Calculated properties

With r²SCAN, we obtain for interstitial O in amorphous InGaZnO4 (cooled at 3 K/ps) (charge -2, as an oxide ion, with O bonded to Ga at 1.81 Å, Ga at 1.86 Å, In at 2.12 Å) (remark: a learned potential made the glass) a harmonic frequency of the defect's highest localized mode with the host clamped of 710 cm^-1 and a Bader effective charge of that O of -1.31 e. Calculations on the asymmetric 52.2° grain boundary (3 -4 0)/(2 -11 10) (Σ75) in fcc Au with LAK + Landauer transport (remark: the same calculation in r2SCAN missed its lab check; may depend on the cell's size; may not be converged) yield an ASR (area-specific resistance) of 0.223 fΩ m², an average electron reflection coefficient of 16.7 % and a conductance per area from the Landauer formula of 0.7498 ×10¹⁵ S/m². Calculations on an In dangling-bond defect (two In–P back bonds, one In–O) in the interfacial region of Al₂O₃ on In-terminated InP(001) (0.5 Å into the InP from interface 1, the upper cation-terminated (001) face of InP against Al2O3, total charge 0, reaction: In• + H2 → In-H + H) with HISS (remark: one path at one site in one model; the released atom ends up bonded, not free; not checked against measurements) yield a relative energy of the initial state (zero: separated neutral dangling bond and H₂ gas molecule) of 0.04 eV, an E_TS − E(DB⁰) − E(H₂, gas) of 1.24 eV and a ΔE of reaction, isolated reactants to isolated products of 1.67 eV. Calculations on the gas-phase dissociative ionization e⁻ + BCl2(SMe) → BCl(SMe) + Cl⁺ + 2 e⁻ with B2GP-PLYP-D3(BJ)//ωB97X-D3(BJ) (remark: not checked against measurements) yield a thermodynamic energy threshold E_thr at 0 K of 17.88 eV.